We ran PBEsol on HSE06 geometries on gold substituting for hafnium in m-HfO₂ (charge +2, spin 1/2, about C1 symmetry, nucleus: Hf with 7 O at 2.01 to 2.29 Å, 2.19 Å from the atom with the most spin, mean of 2 alike) (remark: the isotropic part lacks core polarization) and found that its ¹⁷⁷Hf Fermi contact hyperfine interaction is -11.2 MHz and its ¹⁷⁷Hf anisotropic hyperfine parameter b (A∥ = a + 2b) is 0.58 MHz. We ran LAK on r²SCAN geometries on an O atom (bonded to 3 Zn; 3.76 Å from the defect) at interstitial H (charge -1; as H on metal; nearest metals Ga at 1.6 Å, Zn at 2.1 Å, In at 2.7 Å, Zn at 3.2 Å and Ga at 3.3 Å) in amorphous mixed oxide of indium, gallium and zinc in the atomic proportions 1:3:6 (remark: such values missed their lab check; a learned potential made the glass; usually not the lowest form at this charge; includes a lasting rearrangement of the glass) and found that its NQCC C_Q for ¹⁷O is 2.88 MHz. We ran ωB97M-V//ωB97X-D3(BJ) on gaseous AlH2(NH3) (name: amminedihydridoaluminium) and found that its cation relaxation energy (E_relaxed − E_neutral geometry) is -0.92 eV. When K on Ba's site in tetragonal BaTiO3 in P4mm is calculated with r²SCAN with HSE06 band edges (remark: the perfect host is probably unstable at 0 K; a further charge may be stable; this method missed its lab check), the sole stable charge state is -1 e. We ran HSE06 on r²SCAN geometries on an In atom (neighbours O at 2.06, 2.11, 2.15, 2.17 and 2.29 Å; nearest metal Ga at 3.15 Å; 2.58 Å from the defect) at an O vacancy (charge +1; the missing O was bonded to 1 In and 2 Ga; nearest metals Ga at 1.5 Å, Ga at 2.5 Å, In at 2.6 Å, In at 3.4 Å and Ga at 3.6 Å) in amorphous ternary oxide containing indium and gallium in a mole ratio of 1 to 5 (remark: a learned potential made the glass; this form is never the stable one in HSE06) and found that its Ns↑ − Ns↓ in the atom's PAW sphere is 0.005 electrons, its p spin population ρp inside the atom's PAW sphere is 0.003 electrons and its net spin of d character in the atom's projector augmented-wave sphere is 0.002 electrons. When monoclinic (P21/c) HfO2 with Y on 6.25% of the cation sites and Ta on 6.25% of the cation sites (clamped to the polar phase's (001) plane at 0% biaxial strain, in its own lowest orientation, one quasi-random Hf28Y2Ta2O64 cell) is calculated with LDA (remark: not checked against measurements), the short lattice constant of the pseudocubic cell is 4.989 Å, the pseudocubic lattice parameter bpc, with apc ≤ bpc ≤ cpc is 5.189 Å and the largest of the three pseudocubic cell lengths is 5.211 Å. When a Zn atom (neighbours O at 2.00, 2.01, 2.07, 2.11 and 2.16 Å; nearest metal In at 2.81 Å) in amorphous mixed oxide of indium, gallium and zinc in the atomic proportions 4:1:1 (defect-free, melt-quenched sample 3) is calculated with LAK ΔSCF on r²SCAN geometries (remark: not checked against measurements; a learned potential made the glass), the Zn 2p core-level shift (CLS) from the mean Zn binding energy in the pristine film is 0.06 eV. We ran ωB97M-V//ωB97X-D3(BJ) on the gas-phase dissociation RuO2I2⁻ → RuO2I + I⁻ (remark: not checked against measurements) and found that its reaction energy for dissociation at 0 K is 1.95 eV.